Calculated properties

BaSrHf2O6 in Fm-3m, cubic was studied in HSE06@PBE, where its theoretical band gap equals 5.46 eV. A sheet of HfSnSe2Te2 (+1% uniaxial strain in its plane, at right angles to a shortest lattice vector) was studied in DFT-PBE, where its theoretical band gap equals 0.00 eV. Experiment gives BN (h-BN, P63/mmc) at ambient pressure a band gap of 6.1 eV. Within rSCAN, hexagonal BN (external pressure of 3 GPa) is found to have a theoretical band gap of 3.76 eV. HfZrTiS6 in P3m1, trigonal was studied in DFT-PBE, where its density of states within about 0.2 eV of the Fermi level equals 0.343 states/eV per atom.